Simulation summary

| Formula | Space group | lab value | Theory | Result |
|---|---|---|---|---|
| Rb3Tl2AgCl6 | C2/m | - | r²SCAN+rVV10 | me* (3° from [100]) 0.53 m₀; conduction-band effective mass along b 0.54 m₀; effective mass of electrons at an angle of 3° to the normal of the ab plane 1.3 m₀ |
| zinc manganese oxide (Zn3Mn2O7) | Cmc2_1 | - | r²SCAN+U | conduction-band effective mass along b 0.59 m₀; me*[001] 0.95 m₀; electron effective mass along the a axis 3.9 m₀ |
| rubidium sodium holmium chloride (Rb2NaHoCl6) | I4/m | - | r²SCAN+rVV10 | electron effective mass in the ab plane 3.0 m₀; me*[001] 1.7 m₀ |
| cesium cobalt niobium sulfide (Cs2CoNbS4) | P-1 | - | r²SCAN+rVV10 | effective mass of electrons in the [110] direction 1.2 m₀; electron effective mass along an axis tilted 21 degrees from [1−10] 3.3 m₀; effective mass of electrons at an angle of 2° to the normal of the ab plane 22 m₀ |
| SrAu2SiS4 | I222 | - | r²SCAN+rVV10 | electron effective mass along the a axis 0.27 m₀; conduction-band effective mass along b 0.30 m₀; me*[001] 0.41 m₀ |
| TiOF2 | C2221 | - | r²SCAN | me*[001] 5.5 m₀; electron effective mass along the a axis 5.7 m₀; conduction-band effective mass along b 17 m₀ |
| CsW3Br3Cl4 | P-31c | - | r²SCAN+U+rVV10 | electron effective mass in the ab plane 4.1 m₀; me*[001] 18 m₀ |
| Ca2EuI6 | C2/m | - | r²SCAN+rVV10 | conduction-band effective mass along b 0.37 m₀; electron effective mass along a direction 2° from [001] 0.64 m₀; electron effective mass at 2° from the normal to the bc plane 2.3 m₀ |
| thulium indium tin bromide (TmInSnBr6) | P312 | - | r²SCAN+rVV10 | electron effective mass in the ab plane 1.4 m₀; me*[001] 0.98 m₀ |
| niobium vanadium sulfide (NbVS4) | Pm | - | r²SCAN+rVV10 | conduction-band effective mass along b 3.0 m₀; electron effective mass at 8° from the normal to the bc plane 3.8 m₀; electron effective mass along a direction 8° from [001] 24 m₀ |
| rubidium niobium fluoride (Rb2NbF7) | C2/c | - | r²SCAN | me*[001] 14 m₀ |
| Ta3SI7 | P3m1 | - | r²SCAN+rVV10 | electron effective mass in the ab plane 2.2 m₀; me*[001] 0.63 m₀ |
| cobalt(III) phosphate | Pnma | - | r²SCAN+U | me*[001] 8.6 m₀; conduction-band effective mass along b 18 m₀; electron effective mass along the a axis 35 m₀ |
| cesium scandium tin iodide (CsScSnI6) | P312 | - | r²SCAN+rVV10 | electron effective mass in the ab plane 18 m₀; me*[001] 36 m₀ |
| TbEr(PO4)2 | I-4m2 | - | r²SCAN | electron effective mass in the ab plane 1.5 m₀; me*[001] 2.0 m₀ |
| rubidium lithium vanadium fluoride (Rb3Li2VF9) | C2/m | - | r²SCAN+U | conduction-band effective mass along b 31 m₀ |
| sodium samarium thulium selenide (Na3SmTm2Se6) | C2/m | - | r²SCAN+rVV10 | electron effective mass along the a axis 0.44 m₀; conduction-band effective mass along b 0.44 m₀; effective electron mass along c* 0.67 m₀ |
| Cs3SnPSe7 | P-1 | - | r²SCAN+rVV10 | me* (19° from [100]) 0.69 m₀; electron effective mass along an axis tilted 13 degrees from [1−1−1] 0.99 m₀; electron effective mass at 20° from the normal to the ac plane 3.4 m₀ |
| ZnCr2O7 | P21 | - | r²SCAN | electron effective mass at 18° from the normal to the bc plane 4.2 m₀; conduction-band effective mass along b 6.6 m₀; electron effective mass along a direction 18° from [001] 11 m₀ |
| ErAlTeO6 | P-31c | - | r²SCAN | electron effective mass in the ab plane 0.52 m₀; me*[001] 0.71 m₀ |
| cesium bismuth mercury telluride (CsBiHgTe3) | Cmcm | - | r²SCAN+rVV10 | me*[001] 0.047 m₀; electron effective mass along the a axis 0.54 m₀ |
| C8H9NO2S | P-1 | - | r²SCAN+rVV10 | effective mass of electrons at an angle of 9° to the crystallographic b axis 1.7 m₀; electron effective mass along an axis tilted 7 degrees from [10−1] 5.1 m₀; electron effective mass along an axis tilted 20 degrees from [1−11] 17 m₀ |
| BTO | C222_1 | BaTiO3 (P4mm): electron mass = 6.5 m_e, electron mass = 6.5 m_e (n-type) | r²SCAN | conduction-band effective mass along b 0.77 m₀; electron effective mass along the a axis 1.0 m₀; me*[001] 1.1 m₀ |
| Sr4AsSe2Cl | I4/mmm | - | r²SCAN+rVV10 | electron effective mass in the ab plane 0.39 m₀; me*[001] 0.44 m₀ |